Computed values

Compound, Symmetry, System, Method, Remark, Result
InSbSSe2, P3m1, "sheet, 2 layers", r2SCAN+D3(BJ), -, m_h* (harmonic average over directions) 0.438 m_0
CrGaS3, Cmc21, -, r2SCAN+rVV10, -, m_h* (harmonic average over directions) 1.443 m_0; largest atomic spin magnetic moment 3.038 μ_B
BeIn2GeN4, I-42m, -, HSE06 hybrid DFT, -, m_h* (harmonic average over directions) 0.385 m_0
ordered AlP0.2Sb0.6As0.2, Cm, -, GGA-PBEsol, -, m_h* (harmonic average over directions) 0.317 m_0; isotropic shear modulus μ (Hill approximation) 33.21 GPa; Young's modulus E in the Hill approximation 84.53 GPa; highest Γ-point phonon frequency of the simulation cell 410.2 cm⁻¹; mixing enthalpy with respect to Imm2 Al5PAs4 and Imm2 Al5PSb4 10.74 meV/atom; Poisson's ratio (Voigt–Reuss–Hill average) 0.273
MgHg2Zn2Te5, I-4m2, -, PBEsol+D3, -, m_h* (harmonic average over directions) 0.134 m_0
In3P2As, P63mc, -, r2SCAN meta-GGA, -, m_h* (harmonic average over directions) 0.143 m_0
LaTeO4F, C2/m, -, r2SCAN+D3(BJ)-ATM, doubtful, m_h* (harmonic average over directions) 5.436 m_0
Ca4Mg3CoS8, Fmm2, -, GGA-PBEsol, doubtful, m_h* (harmonic average over directions) 2.535 m_0; mixing enthalpy with respect to Pmmn CaMgS2 and Pmmn CaCoS2 51.42 meV/atom
Ba2CaS3, Immm, -, TASK, -, m_h* (harmonic average over directions) 0.715 m_0
TiSi2C3, Imm2, -, optB86b-vdW, doubtful, m_h* (harmonic average over directions) 1.435 m_0
CdHg4ZnS6, Cm, -, r2SCAN meta-GGA, -, m_h* (harmonic average over directions) 0.159 m_0
LaLu2AlO6, Pmn21, -, HISS, doubtful, m_h* (harmonic average over directions) 2.270 m_0
Ga2Ge2O7, C2/m, -, GGA-PBEsol, -, m_h* (harmonic average over directions) 1.878 m_0; isotropic shear modulus μ (Hill approximation) 56.55 GPa; Young's modulus E in the Hill approximation 151.4 GPa; Poisson's ratio (Voigt–Reuss–Hill average) 0.338; v_L (polycrystal) 6.625 km/s
Sc4GeO8, C2/m, -, r2SCAN+D3(BJ)-ATM, doubtful, m_h* (harmonic average over directions) 6.582 m_0
NaLiWO4, R3, -, GGA-PBEsol, doubtful: the cell isn't fully relaxed, m_h* (harmonic average over directions) 7.479 m_0; isotropic shear modulus μ (Hill approximation) 9.60 GPa; Young's modulus E in the Hill approximation 26.31 GPa; highest Γ-point phonon frequency of the simulation cell 946.1 cm⁻¹; mixing enthalpy with respect to R-3 Li2WO4 and R-3 Na2WO4 1.226 meV/atom; Poisson's ratio (Voigt–Reuss–Hill average) 0.371
ordered WSTe0.5Se0.5, Imm2, -, rev-vdW-DF2, doubtful: the gap is so narrow that the bands may be inverted, m_h* (harmonic average over directions) 1.140 m_0
Cs2AgCl7, I4/mmm, -, r2SCAN meta-GGA, doubtful, m_h* (harmonic average over directions) 1.109 m_0
As2OS2, C2/m, -, rev-vdW-DF2, doubtful, m_h* (harmonic average over directions) 0.976 m_0
NiO2, R-3m, "two-dimensional crystal, 4 layers", TASK, -, m_h* (harmonic average over directions) 3.260 m_0
CdSn2O2Br2, C2/m, -, r2SCAN-L, -, m_h* (harmonic average over directions) 1.137 m_0
KNaPdSe2, Cmc21, -, BEEF-vdW, -, m_h* (harmonic average over directions) 1.741 m_0
RbKAuAs, Ama2, -, GGA-PBEsol, doubtful, m_h* (harmonic average over directions) 1.628 m_0
KI2, C2/m, -, GGA-PBEsol, doubtful, m_h* (harmonic average over directions) 2.131 m_0
ZnCdV2O7, C2, -, GGA-PBEsol, doubtful, m_h* (harmonic average over directions) 2.475 m_0
Al2S2Se, C2/m, "sheet, 1 layer", HSE06+D3, doubtful, m_h* (harmonic average over directions) 0.411 m_0
ordered Hf0.6Zr0.4S0.4Se1.6, Cm, -, rVV10, -, m_h* (harmonic average over directions) 0.504 m_0
Ag2Al2S3O, C2, -, HSE06 hybrid DFT, -, m_h* (harmonic average over directions) 1.628 m_0
SrFe2O6, P-31m, -, MGGAC, -, m_h* (harmonic average over directions) 1.516 m_0; largest atomic spin magnetic moment 2.502 μ_B
LaHCl2, R3m, -, optB88-vdW, doubtful, m_h* (harmonic average over directions) 3.464 m_0
YAgSnPbS4, P2/m, -, r2SCAN meta-GGA, doubtful, m_h* (harmonic average over directions) 0.300 m_0
AgGaS2, Pna21, -, r2SCAN meta-GGA, -, m_h* (harmonic average over directions) 0.539 m_0
CsSnFBr2, P21/m, -, r2SCAN+D3(BJ)+SOC, -, m_h* (harmonic average over directions) 1.404 m_0